Simulation summary

According to r²SCAN, hexagonal N₂ReW (space group P6₃/mmc) has a density of 15.86 g/cm3, an energy above the lowest-energy combination of other phases of 190 meV atom⁻¹, a crystal binding energy relative to isolated atoms of 6.47 eV/atom and a DOS at E_F of 0.33 per eV per atom.